DFT results

a (001)-oriented VWO$_4$ surface (Pbcn) was studied in RPBE, where its adsorption energy of H by RPBE equals 0.08 eV, its adsorption energy of S by RPBE equals -0.02 eV and its adsorption energy of H less that of S by RPBE equals 0.10 eV.
Within r2SCAN meta-GGA, Pr$_9$In$_3$N$_2$ (P-3m1) is found to have a density of 6.89 g/cm³, an energy above competing phases of 33 meV/atom and a states at Fermi level of 0.48 per eV per atom.
Within the RPA on formation and cohesion (on r²SCAN's orbitals), ZrAl4C4 (P-3m1) (remark: from hcp Zr) is found to have a formation energy by the RPA of -0.46 eV per atom.
a (110)-oriented MnV$_2$O$_5$ surface (Cmcm) was studied in r²SCAN+U+rVV10, where its surface energy equals 1.01 J/m².
MgIn2GeN4 (I-42m) was studied in r2SCAN meta-GGA, where its density equals 5.84 g/cm³, its energy above competing phases equals 40 meV/atom and its cohesive energy equals 4.06 eV/atom.
Ni2O(PO4) (I41/amd) was studied in r²SCAN+U, where its formation energy equals -1.75 eV per atom.
Within r2SCAN meta-GGA, the (10-12) surface of CaMg2As2 (P-3m1) is found to have a surface energy of 0.80 J/m².
a (13-1)-oriented Cu$_2$GeSeS$_2$ surface (Cc) was studied in r2SCAN meta-GGA (remark: may be polar), where its surface energy equals 0.45 J/m².
LaSn$_2$ (Cmmm) was studied in r²SCAN+rVV10, where its volume equals 29.1 Å³ per atom.
YHg (Pm-3m) was studied in r²SCAN+rVV10, where its net magnetic moment equals 0.00 μB per atom.
a (31-3)-oriented Ca$_2$AgSn$_2$ surface (C2/m) was studied in r2SCAN meta-GGA, where its work function equals 3.67 eV.
Within DD-r²SCANH, ScAlN2 (Pna21) is found to have an excess of the least direct gap over the band gap by DD-r2SCANH of 0.03 eV.
Within HSE06 hybrid DFT, thallous fluoride (Pbcm) is found to have a theoretical least direct gap of 3.87 eV.
Within HSE06 hybrid DFT, wurtzite-derived cadmium germanium nitride is found to have a theoretical band gap of 2.31 eV.
Pr15ScI16O80 (C2) was studied in r2SCAN meta-GGA, where its formation energy equals -1.55 eV per atom.
CaPt$_2$Zn$_4$ (I4/mmm) was studied in r2SCAN meta-GGA, where its density equals 10.20 g/cm³, its energy above competing phases equals 108 meV/atom, its cohesive energy equals 3.30 eV/atom and its states at Fermi level equals 0.38 per eV per atom.
Within r²SCAN+rVV10, Hg$_{24}$Zn$_7$NbSe$_{32}$ (I-42m) is found to have a volume of 27.4 Å³ per atom.
LiNbO3-type FeScO$_3$ (R3c) was studied in r2SCAN meta-GGA, where its flatness of the equilibrium shape equals 1.05.
Within G0W0@r²SCAN (with r²SCAN's spin-orbit coupling added), niobium oxynitride (I4$_1$md) is found to have a theoretical least direct gap by G0W0 with spin-orbit coupling of 2.37 eV and a theoretical excess of the least direct gap over the band gap by G0W0 with spin-orbit coupling of 0.39 eV.
Within r2SCAN meta-GGA, Sc$_8$Ni$_2$Ru (C2/m) is found to have a formation energy of -0.33 eV per atom.
Within r²SCAN+D4, La4Ir2I (R-3m) is found to have a formation energy of -0.98 eV per atom.
Within r²SCAN+rVV10, AgHg$_2$AlTe$_4$ (I-42m) is found to have a density of 6.70 g/cm³, an energy above competing phases of 2 meV/atom and a cohesive energy of 2.58 eV/atom.
Within the study of doping limits (r²SCAN, against HSE06's band edges), Hg3BeS4 (I-42m) is found to have a n-type doping limit below the conduction-band bottom of -0.30 eV, a p-type doping limit above the valence-band top of 0.17 eV and a higher doping limit of 0.17 eV.
Zn$_2$InGaO$_5$ (P6$_3$/mmc) was studied in HSE06 hybrid DFT, where its least vertical distance from the electrons' band to the next, near its edge, in HSE06, up to 5 eV equals 0.43 eV.
CoSbSe (P2/m) was studied in r²SCAN+rVV10, where its shear modulus equals 61 GPa and its Young's modulus equals 153 GPa.
Zr4TaAl3 (I4/mcm) (compare: elements) was studied in RPBE, where its volume in RPBE equals 20.33 Å³ per atom, its formation energy in RPBE equals -0.365 eV per atom and its largest moment on an atom in RPBE equals 0.20 μB.
As measured, ZnSb2O6 (P42/mnm) has a density of 6.635 g/cm³ (ordoñezite). Within r2SCAN meta-GGA, ZnSb2O6 (P42/mnm) is found to have a density of 6.58 g/cm³, an energy above competing phases of -117 meV/atom and a cohesive energy of 4.19 eV/atom.
The (01-13) surface of Li3GdAs2 (P-3m1) was studied in r2SCAN meta-GGA, where its surface energy equals 0.77 J/m².
W$_3$Cr$_5$ (Amm2) was studied in DFT (PBEsol), where its volume equals 13.0 Å³ per atom.
RbNdTe2 (R-3m) was studied in HSE06 hybrid DFT (remark: 4f levels left out), where its theoretical band gap equals 1.91 eV.
Within r²SCAN+rVV10, MgGa(HAsO$_4$)(AsO$_4$)·2H$_2$O (P2$_1$) is found to have a density of 3.44 g/cm³, an energy above competing phases of 17 meV/atom and a cohesive energy of 4.26 eV/atom.
Within r2SCAN meta-GGA, a (201)-oriented HoGa$_6$ surface (P4/nbm) is found to have a surface energy of 0.77 J/m².